Simulation summary

crystal & case & method & remark & result \\
\hline
α-quartz SiO2(0001) with 9.7 geminal OH groups per nm² & etch step (*O)2Si(OH)2 + HF(g) + NH3(g) → (*O)2SiF(OH) + H2O(g) + NH3(g) (HF replacing OH, with NH3 as the proton's relay), surface area of 1.44 nm² per cell & ωB97M-V//r²SCAN+rVV10 with a CCSD(T) cluster correction & not checked against measurements; a proton is already shared or passed in the adsorbed state & co-adsorption energy of both molecules before reaction (negative if bound) -1.06 eV \\
β-Si3N4(0001) with 6.0 NH2 and 6.0 NH per nm² & reaction N-GaEt2* + NH3 + NH3 → N-GaEt(NH2)* + C2H6 + NH3 (co-reactant's ligand exchange; following N-H* + GaEt3 → N-GaEt2* + C2H6; the grafted Ga is bonded to one N and one NH2 of the surface), 1.50 nm² cell & HSE06-D3(BJ)//r²SCAN+rVV10 & not checked against measurements & co-adsorption energy of both molecules before reaction, negative if bound -0.81 eV; reaction energy ΔE at the best site sampled, with reactants and products at infinite separation -0.79 eV; net energy change for adsorption plus surface reaction, starting from separated reactants and excluding product desorption -0.84 eV \\